{"compound": "Ti2ZrC2(01-12)", "space_group": "R-3m, rhombohedral", "system": "top layer Ti, then C", "method": "r2SCAN meta-GGA", "work function φ [eV]": 2.75}
{"compound": "SnHf3Sr4O12(100)", "space_group": "P-1, triclinic", "system": "top layer 2 O, then O and Sr2Hf2, from the bulk band edges", "method": "r2SCAN meta-GGA", "VBM depth below vacuum [eV]": 6.42}
{"compound": "CuB2S4O16(110)", "space_group": "P-1, triclinic", "system": "top layer O, then O, SO (out of SO2), O (out of SO2), O, B, S and 2 O, from the bulk band edges", "method": "HSE06 hybrid DFT", "VBM depth below vacuum [eV]": 10.95}
{"compound": "Ge2SeS", "space_group": "P2_1/m, monoclinic", "system": "Ge-site As, lattice site 2e (0.11, 0.25, 0.37), growth environment where the defect forms most readily", "method": "r²SCAN+rVV10 with HSE06 band edges", "remark": "further charges may be stable", "E_form at the VBM (q = +1) [eV]": 0.30, "E_form at the VBM (q = -1) [eV]": 2.22}
{"compound": "Pd5SnAs", "space_group": "P4/mmm", "system": "(100) surface, ending in half a plane of Pd2Sn over Pd3As", "method": "r2SCAN meta-GGA", "work function φ [eV]": 4.34}
{"compound": "orthorhombic-I hafnium dioxide", "system": "Hf-site Ni", "method": "r²SCAN with HSE06 band edges", "E_ZPL (electron capture, initial charge -1) [eV]": 4.13, "Franck–Condon shift for electron capture at charge -1 [eV]": 0.87, "mean phonon energy ħω for electron capture at q = -1 [meV]": 56, "lower-bound Huang-Rhys factor for capture of an electron by the defect with charge -1": 15.4, "classical barrier for nonradiative electron capture in the -1 charge state [eV]": 3.06, "emission peak energy for radiative electron capture in charge state -1 [eV]": 3.26}
{"compound": "monoclinic zirconium oxide", "system": "Zr-site Al", "method": "PBE0", "remark": "the host may rearrange around Al_Zr(+1)", "(+1/0) donor level above the valence band [eV]": 0.92}
{"compound": "In3AsP2", "space_group": "Cc, monoclinic", "system": "P-site S, site at 0.38 0.42 0.13, multiplicity 4, Wyckoff letter a", "method": "r²SCAN+rVV10 with HSE06 band edges", "(+1/0) donor level above the valence band [eV]": 1.06, "(+1/0) donor level below the conduction band [eV]": 0.01}
{"compound": "PaMnI6", "space_group": "C2/m, monoclinic", "method": "HSE06 hybrid DFT", "calculated E_g (monolayer) [eV]": 3.00}
{"compound": "YAG (Y3Al5O12)", "space_group": "Ia-3d", "system": "neutral Y vacancy, Y-rich", "method": "r2SCAN meta-GGA", "energy of formation [eV]": 15.07}
{"compound": "BaMg2P2O8(0001)", "space_group": "R-3, rhombohedral", "system": "top layer a half-occupied layer of Ba, then O", "method": "r2SCAN meta-GGA", "displacement of surface barium atoms away from the middle of the slab [Å]": -0.47}
{"compound": "alpha-PbO2-type tin(IV) oxide(023)", "space_group": "Pbcn, orthorhombic", "system": "top layer SnO2, then SnO2, from the bulk band edges", "observed": "SnO2 (P42/mnm): ionisation energy = 8.6 eV", "method": "r2SCAN meta-GGA", "VBM depth below vacuum [eV]": 7.59}
{"compound": "elemental silicon", "system": "migration of the Sn_{Si}–v_{Si} pair, charge state -1, unpaired electrons: 1", "method": "RPA+ on r²SCAN's orbitals", "remark": "The program warned of lost_moment; this method missed its lab check", "three-dimensional diffusion barrier [eV]": 1.42}
{"compound": "silver aluminum diselenide(01-18)", "space_group": "R-3m, rhombohedral", "system": "top layer Se, then AgAl, from the bulk band edges", "method": "r2SCAN meta-GGA", "VBM depth below vacuum [eV]": 6.29}
{"compound": "olivine-type Mg2SiS4", "space_group": "Pnma, orthorhombic", "system": "missing Si atom", "method": "r²SCAN with HSE06 band edges", "remark": "further charges may be stable", "emission FWHM at 300 K for electron capture in charge state +1 [eV]": 0.54}
{"compound": "GaZn2AgO4", "space_group": "I-42m, tetragonal", "system": "Zn-site Li", "method": "HSE06 hybrid DFT", "remark": "further charges may be stable", "(0/-1) acceptor level above the valence band [eV]": 0.70, "(0/-1) acceptor level below the conduction band [eV]": 0.95}
{"compound": "Zr2Nb2C3", "space_group": "C2/m", "system": "(20-1) surface, ending in Zr over C", "method": "r2SCAN meta-GGA", "specific surface energy [J/m²]": 2.82}
{"compound": "GaAlP2", "space_group": "R3m", "system": "P on Al's site, in the growth that favours it most", "method": "r²SCAN with HSE06 band edges", "formation energy with the Fermi level at midgap [eV]": 1.81}
{"compound": "barium hydride iodide", "space_group": "P4/nmm, tetragonal", "system": "neutral missing I atom, in the iodine-rich limit", "method": "r²SCAN+rVV10", "E_f (unrelaxed) [eV]": 3.74, "ΔM_net [μB]": 1}
{"compound": "TaLi5O5", "space_group": "C2/m, monoclinic", "system": "O self-interstitial", "method": "r²SCAN with HSE06 band edges", "(-1/-2) double acceptor level above the valence band [eV]": 2.48, "(-1/-2) double acceptor level below the conduction band [eV]": 2.88}
{"compound": "B2AsP(001)", "space_group": "P-4m2, tetragonal", "system": "top layer a half-occupied layer of As, then B, from the bulk band edges", "method": "r2SCAN meta-GGA", "electron affinity [eV]": 4.24}
{"compound": "Ag2CuSnSe4", "space_group": "I-4", "system": "(001) surface, ending in 2 Se over AgSn", "method": "r²SCAN+rVV10", "work function φ [eV]": 5.08}
{"compound": "strontium metaborate", "space_group": "Pbcn, orthorhombic", "system": "Sr-site Sm", "method": "r²SCAN with HSE06 band edges", "number of unpaired electrons outside 4f shells in charge state +1": 0.00, "number of unpaired electrons outside 4f shells in charge state 0": 1, "number of unpaired electrons outside 4f shells in charge state -1": 0.00}
{"compound": "UBr2Cl2", "space_group": "C2/m, monoclinic", "method": "r²SCAN+rVV10", "energy of exfoliation [meV/Å^2]": 10.8, "exfoliation energy [meV/atom]": 49, "single-layer ionization energy (IE) [eV]": 6.46}
{"compound": "lanthanum orthoarsenate", "space_group": "I4_1/a, tetragonal", "system": "La-site Mg, growth conditions most conducive to defect formation", "method": "r²SCAN with HSE06 band edges", "E_form at the VBM (q = +1) [eV]": 1.99, "E_form at the VBM (q = 0) [eV]": 2.83, "E_form at the VBM (q = -1) [eV]": 4.25}
{"compound": "Ga2BaGe2O8", "space_group": "P2_1/c, monoclinic", "system": "Ba-site Dy, growth conditions most conducive to defect formation", "method": "r²SCAN with HSE06 band edges", "remark": "further charges may be stable", "E_form at the VBM (q = +1) [eV]": -1.76}
{"compound": "CdGeN2", "space_group": "Pna21", "system": "Fe on Ge's site", "method": "r²SCAN with HSE06 band edges", "remark": "further charges may be stable", "number of unpaired electrons per defect of charge +2": 2, "number of unpaired electrons per defect of charge 0": 4, "number of unpaired electrons per defect of charge -1": 5}
{"compound": "AlCuTeS", "space_group": "Cc, monoclinic", "system": "Cu on the Al site, growth conditions most conducive to defect formation", "method": "r²SCAN with HSE06 band edges", "remark": "further charges may be stable", "formation energy with the Fermi level at midgap [eV]": 0.25}
{"compound": "β-indium(II) selenide", "system": "neutral missing In atom, in the indium-rich limit", "method": "r²SCAN+rVV10", "energy of formation [eV]": 2.63}
{"compound": "ZnSi0.625Ge0.375N2", "space_group": "Pna2_1, orthorhombic", "system": "random mixed crystal", "method": "r2SCAN meta-GGA", "cell volume per atom [Å3/atom]": 10.7}
{"compound": "Sn2O(CN2)", "space_group": "Pccn", "system": "N vacancy, in equilibrium with the phases into which the crystal would decompose", "method": "r²SCAN with HSE06 band edges", "formation energy with the Fermi level at midgap [eV]": 1.78}
{"compound": "Au2BaSiTe4(010)", "space_group": "I222, orthorhombic", "system": "top layer 2 Te, then BaAu2Si", "method": "r²SCAN+rVV10", "displacement of surface tellurium atoms away from the middle of the slab [Å]": 0.08}